Simulation summary

Calculations on CGeTi2 MAX phase with r2SCAN yield a density of states within about 0.4 eV of the Fermi energy of 0.403 states/eV per atom.
Calculations on a V_Al^× center (next to 8 Al and 2 Ru) in Al11RuY (P-1) (26-atom host supercell) with PBEsol yield a density of states within about 0.4 eV of the Fermi energy of 0.399 states/eV per atom.